compound & symmetry & system & method & remark & specific surface energy [J/m^2] \\
\hline
TiRh6Al5 & Cmmm & (010) surface, 19.0 Å film & mBEEF & doubtful: it includes the strain energy of another functional's geometry & 1.87 \\
CMo2Si(11-20) & P-6m2 & thickness t = 8.9 Å & DFT-LDA & doubtful: it includes the strain energy of another functional's geometry & 2.75 \\
AgCd2GaSe4(010) & Cm & thickness t = 8.4 Å & r2SCAN+D4 & doubtful: it includes the strain energy of another functional's geometry & 0.35 \\
Cd5Te6Zn(10-10) & P31m & thickness t = 13.6 Å & HSE06 hybrid DFT & - & 0.20 \\
U3Si & I4/mcm & (101) surface, 4.8 Å film & r2SCAN meta-GGA & - & 1.68 \\
Ag4AlAu5(110) & P4/mmm & thickness t = 4.2 Å & EAM (force field) & - & 1.05 \\
CaHPZn(11-20) & P63mc & thickness t = 9.9 Å & PET-OMAD-S (machine-learned potential) & - & 0.81 \\
AlO5Ti2(001) & Cmcm & thickness t = 4.8 Å & SevenNet-0 (machine-learned potential) & - & 0.92 \\
SbSc2Te(11-20) & R-3m & thickness t = 8.2 Å & DFT-LDA & doubtful: it includes the strain energy of another functional's geometry & 1.06 \\
CO5Ti4(100) & C2/m & thickness t = 6.1 Å & DFT-LDA & - & 0.99 \\
MoW5(110) & C2/m & thickness t = 6.0 Å & HSE06 hybrid DFT & doubtful: it includes the strain energy of another functional's geometry & 4.26 \\
ScCoP & Pnma & (010) surface, 5.6 Å film & HISS & doubtful: it includes the strain energy of another functional's geometry & 2.12 \\
As2AuTi6(10-10) & P-62m & thickness t = 12.1 Å & r2SCAN+D3(BJ)-ATM+SOC & doubtful: it includes the strain energy of another functional's geometry & 2.21 \\
A-La2O3(10-11) & - & thickness t = 8.9 Å & DFT-LDA & doubtful: it includes the strain energy of another functional's geometry & 1.29 \\
LiCdBO3 & P-1 & (001) surface, 11.0 Å film & BEEF-vdW & doubtful: it includes the strain energy of another functional's geometry & 0.35 \\
HfMgPt2Sr(100) & I-4m2 & thickness t = 6.5 Å & DFT-LDA & doubtful: it includes the strain energy of another functional's geometry & 1.48 \\
ordered Mg0.4Zn0.6S(100) & Imm2 & thickness t = 7.7 Å & r2SCAN meta-GGA & - & 0.58 \\
CaSSeY(11-20) & R3m & thickness t = 4.0 Å & HSE06 hybrid DFT & doubtful: it includes the strain energy of another functional's geometry & 0.89 \\
FeLaSi2(001) & Cmcm & thickness t = 6.0 Å & r2SCAN meta-GGA & doubtful: it includes the strain energy of another functional's geometry & 1.25 \\
InNTi2 MAX phase(10-10) & - & thickness t = 7.9 Å & r2SCAN meta-GGA & - & 2.30 \\
Al4Ca(100) & I4/mmm & thickness t = 8.6 Å & r2SCAN meta-GGA & - & 0.88 \\
BiSe2Ti(11-20) & P-6m2 & thickness t = 3.5 Å & HSE06 hybrid DFT & doubtful: it includes the strain energy of another functional's geometry & 0.52 \\
AgAlCu5Pt(11-20) & R3m & thickness t = 4.2 Å & vdW-DF-C09 & doubtful: it includes the strain energy of another functional's geometry & 1.91 \\
rock-salt CrN(001) & Fm-3m & thickness t = 18.2 Å & PET-OMat-S (machine-learned potential) & not the ground state & 0.82 \\